{"formula": "InGaN₂", "sg": "P4/mmm", "case": "using the InScN₂ cell parameters", "xc": "MACE-MPA-0 (machine-learned potential)", "K0 [GPa]": 133}
{"formula": "GdAlO₃", "sg": "P3m1", "xc": "SevenNet-0 (machine-learned potential)", "K0 [GPa]": 47, "experimental value": "GdAlO3 (perovskite, Pnma): bulk modulus 203 GPa (isotropic aggregate)"}